According to DFT (LDA), Fe substituting for Pt in Zr3Pt2AuAl3 (space group P31m) (1 in 6) (remark: doubtful: it includes the strain energy of another functional's geometry) has a substitution energy of 1.6 eV.
At the DFT (LDA) level, Cs2Hg2Br2I3Cl (space group Pm, #6) shows a theoretical band gap of 2.1 eV.
According to BLYP, the (101) facet of Ti3FeIr2 (space group P4/mmm, #123) (thickness t = 5.6 Å) (remark: doubtful: it includes the strain energy of another functional's geometry) has a surface energy of 2.0 J/m².
According to r2SCAN-L, CoCu3 (space group P-6m2, #187) has a net magnetic moment of 0.4 μB per atom.
At the DFT (LDA) level, a (110) film of PtAu3 (about 8 Å thick ({100} on the underlying cubic axes), with Cu for the outermost Au) shows a work function of 4.8 eV.
According to hybrid DFT (HSE06), the (001) facet of KInS (space group Cmcm, #63) (thickness t = 12.0 Å) has an electron affinity of 2.6 eV.
According to r2SCAN-L, substitutional tantalum on the niobium site (Ta_Nb) in Hf2NbSb (space group P4/mmm, #123) (x_Ta = 25%) has a density of states within about 0.4 eV of the Fermi level of 0.664 states/eV per atom.
According to DFT (LDA), a (010) film of TiRu3Al2 (about 13 Å thick ({110} on the underlying cubic axes), with Ga for the outermost Al) has a theoretical band gap of 0.0 eV.
According to PET-OMat-S (machine-learned potential), V5W3Pd4 (space group I4mm) has a bulk modulus of 193 GPa.
At the DFT (PBEsol) level, the (001) facet of Zr4N5 (space group C2/m, #12) (thickness t = 6.8 Å) shows a surface energy of 1.4 J/m².
At the hybrid DFT (HSE06) level, YCu2Ga2 (space group P4/nmm, #129) shows a theoretical band gap of 0.0 eV.
At the r2SCAN+SOC level, thorium nitride fluoride (space group R-3m, #166) shows a formation energy of -3.1 eV per atom.
According to DFT (PBEsol), the (10-10) facet of Fe6Ge2P (space group P-62m, #189) (thickness t = 5.5 Å) has a density of states within about 0.2 eV of the Fermi level of 0.902 states/eV per atom, a spin polarisation near the Fermi level of -46.21 % and a largest spin moment on one atom of 2.497 μB.
According to DFT (PBEsol), substitutional zinc on the palladium site (Zn_Pd) in PdNiGa (space group P4/nmm, #129) (1 in every 8 substituted) (remark: doubtful) has a substitution energy of 0.7 eV.
According to MACE-MPA-0 (machine-learned potential), La4Sc (space group I4/mmm) has a volume of 34 Å³ per atom.
At the DFT (r2SCAN) level, ZrGa2-type TiAl2 shows a density of states within about 0.4 eV of the Fermi level of 0.438 states/eV per atom.
At the DFT (PBEsol) level, neutral neon in an interstitial position (Ne_i) in Y3Si4 (space group Cmcm, #63) (supercell size: 28 atoms, chemical potential limit: Si-rich) shows a formation energy of 3.6 eV.
According to HSE06+D3(BJ), a sheet of VTeSe4 (space group C2/m) (2 layers) has an ionization potential of 5.8 eV.
At the DFT (r2SCAN) level, substitutional titanium on the zirconium site (Ti_Zr) in ZrNi3Ge2 (space group P63/mmc, #194) (1 in every 6 substituted) shows a substitution energy of 1.0 eV.
According to DFT (r2SCAN), Ti3Pd4In2 (space group P-3m1) has a net magnetic moment of 0.2 μB per atom.
At the DFT (r2SCAN) level, Sr4Se3 (space group C2/m, #12) shows a lattice constant a of 7.633 Å, a lattice constant b of 4.412 Å, a lattice constant c of 14.71 Å, a density of 3.997 g/cm³, a mean distance to the nearest neighbour of 3.126 Å and a mean distance from Se to its 6 nearest neighbours of 3.130 Å.
At the DFT (PBEsol) level, the (100) facet of Hf2Rh2Au (space group P4/mbm, #127) (thickness t = 3.7 Å) shows a density of states within about 0.2 eV of the Fermi level of 1.319 states/eV per atom.
At the DFT (PBEsol) level, S substituting for O (next to 2 Cu) in Ca2CuO3 (space group Immm) (1 in 15) shows a density of states within about 0.4 eV of the Fermi level of 0.132 states/eV per atom.
According to hybrid DFT (HSE06), Ag7Cu3 (space group P4/mmm, #123) has a density of states within about 0.2 eV of the Fermi level of 0.234 states/eV per atom.
According to optB86b-vdW, In3Se4 (space group R-3m, #166) has a density of states within about 0.4 eV of the Fermi level of 0.208 states/eV per atom.
According to vdW-DF3-opt1, substitutional gallium on the germanium site (Ga_Ge) (site 2 of 2) in SrGe3 (space group I4/mmm, #139) (1 in every 24 substituted) (remark: doubtful: it includes the strain energy of another functional's geometry) has a substitution energy of -0.1 eV.
According to BEEF-vdW, ZrRhCuSi2 (space group F222, #22) has a density of states within about 0.4 eV of the Fermi level of 0.489 states/eV per atom.
At the HSEsol level, Zr2Ti2C3 (space group C2/m, #12) shows a theoretical band gap of 0.0 eV.
According to BEEF-vdW, Hg substituting for In (site 3 of 5) in In5N3P2 (space group Cm) (1 in 15) has a substitution energy of 1.3 eV.
At the PET-MAD-S 1.6 (machine-learned potential) level, SrZnSn2 (space group P21/m, #11) shows a bulk modulus of 43 GPa.
At the HISS level, a sheet of InGaTe2 (space group P-3m1, #164) (N = 2 layers) shows a theoretical smallest direct gap of 1.946 eV.
At the DFT (PBEsol) level, the (100) facet of Mg3PdIn (space group C2/m, #12) (thickness t = 10.2 Å) shows a surface energy of 0.8 J/m².